First-principles data

Crystal	Functional	Remark	Step-edge exchange rate per path for adatom descent at 25 °C [s⁻¹]	Step-edge exchange rate per path for adatom descent at 100 °C [s⁻¹]	Step-edge exchange rate per path for adatom descent at 250 °C [s⁻¹]
one Co adatom at the triangular-microfaceted B step of the Cu(111) surface	transition-state theory on r²SCAN+rVV10	this method missed its lab check on barriers; the prefactor is assumed, and may be tenfold off	6.6e+09	2.1e+10	7.8e+10